Formula, Symmetry, System, Theory, Remark, Ionization potential [eV]
LiTaO3, "Pnma, orthorhombic", (010) face, r²SCAN, -, 5.47
NaGd2CuS4, "Cmcm, orthorhombic", (130) face, r²SCAN, -, 4.65
neodymium iron garnet (Nd3Fe5O12), -, (110) face, r2SCAN+U, 4f levels left out, 5.13
BaRu3O9, "P21/m, monoclinic", (001) face, r²SCAN, -, 4.85